The reaction Si-O + CH3OH → Si-OCH3 + H-O of one molecule with one Si-O bond in borophosphosilicate glass with a 3:2:14 molar ratio of boron to phosphorus to silicon (model composition Si₂₈B₆P₄O₇₅) (at one 1.66 Å bond picked for a low transition state, with the attacked Si bonded to 4 O, and the leaving O to 1 P and 1 Si at an angle of 123° to the bond, at the transition state) was studied in r²SCAN+rVV10 (remark: the glass is a bond-switching model; other bonds change too; a higher saddle may lie on the way), where its distance from the attacked Si to the leaving O equals 2.28 Å, its distance from the attacked Si to the molecule's O equals 1.75 Å, its distance from the molecule's O to the transferred H equals 1.01 Å and its distance from the leaving O to the transferred H equals 2.33 Å.

Within r²SCAN+rVV10, the reaction Si-O + HBr → Si-Br + H-O of one molecule with one Si-O bond in OSG (SiCOH) with one methyl group per three Si atoms (modeled as Si₃₀C₁₀O₅₅H₃₀) (product of attack on a representative 1.61 Å Si–O bond, attacked Si initially coordinated by 4 O, leaving O by 2 Si at 138° to that bond) (remark: the glass is a bond-switching model) is found to have a distance from the attacked Si to the leaving O of 2.58 Å, a distance from the attacked Si to the molecule's Br of 2.21 Å, a distance from the molecule's Br to the transferred H of 3.26 Å and a distance from the leaving O to the transferred H of 0.97 Å.

Within r²SCAN+rVV10, the reaction Si-O + NH3 → Si-NH2 + H-O of one molecule with one Si-O bond in non-crystalline La₂Si₂O₇ (in the product, for one typical 1.61 Å Si–O bond, with the attacked Si bonded to 4 O and the leaving O to 1 Si and 2 La at 95° and 139° to the bond) (remark: a learned potential made the glass; other bonds change too; the attacked bond doesn't fully break) is found to have a distance from the attacked Si to the leaving O of 1.85 Å, a distance from the attacked Si to the molecule's N of 1.80 Å, a distance from the molecule's N to the transferred H of 3.36 Å and a distance from the leaving O to the transferred H of 0.99 Å.

The reaction Si-O + CH3OH → Si-OCH3 + H-O of one molecule with one Si-O bond in Si₃₆O₇₅H₆ model of amorphous SiO₂ with a 1:6 OH-to-Si ratio (before reaction, molecule next to a 1.64 Å scissile bond chosen as representative, where the attacked silicon has 4 O ligands and the leaving oxygen binds 2 Si at 132° to the bond) was studied in r²SCAN+rVV10 (remark: the glass is a bond-switching model), where its distance from the attacked Si to the leaving O equals 1.62 Å, its distance from the attacked Si to the molecule's O equals 5.93 Å, its distance from the molecule's O to the transferred H equals 0.97 Å and its distance from the leaving O to the transferred H equals 7.33 Å.

Within r²SCAN+rVV10, the reaction Si-O + HCl → Si-Cl + H-O of one molecule with one Si-O bond in non-crystalline HfSiO₄ (at the TS for cleavage of one typical Si–O bond (length 1.62 Å, Si–O–Si angle 138°, Si center bound to 4 O, departing O to 2 Si)) (remark: a learned potential made the glass; other bonds change too; the attacked bond doesn't fully break) is found to have a distance from the attacked Si to the leaving O of 1.81 Å, a distance from the attacked Si to the molecule's Cl of 2.50 Å, a distance from the molecule's Cl to the transferred H of 1.92 Å and a distance from the leaving O to the transferred H of 1.01 Å.

The reaction Si-O + NH3 → Si-NH2 + H-O of one molecule with one Si-O bond in non-crystalline Y₂Si₂O₇ (initial state, molecule next to a typical 1.64 Å bond, attacked Si [4 O], leaving O [1 Si, 2 Y, 121° and 128° to the bond]) was studied in r²SCAN+rVV10 (remark: a learned potential made the glass; other bonds change too), where its distance from the attacked Si to the leaving O equals 1.64 Å, its distance from the attacked Si to the molecule's N equals 4.07 Å, its distance from the molecule's N to the transferred H equals 1.02 Å and its distance from the leaving O to the transferred H equals 3.18 Å.

The reaction Si-O + NH3 → Si-NH2 + H-O of one molecule with one Si-O bond in low-density amorphous SiO₂ (product of attack on a representative 1.63 Å Si–O bond, attacked Si initially coordinated by 4 O, leaving O by 2 Si at 127° to that bond) was studied in r²SCAN+rVV10 (remark: the glass is a bond-switching model), where its distance from the attacked Si to the leaving O equals 3.73 Å, its distance from the attacked Si to the molecule's N equals 1.73 Å, its distance from the molecule's N to the transferred H equals 1.57 Å and its distance from the leaving O to the transferred H equals 1.01 Å.